Compound	System	Method	F-Si-H bond angle [degrees]
gaseous SiHF2Br	name: bromodifluorosilane	ωB97X-D3(BJ)	110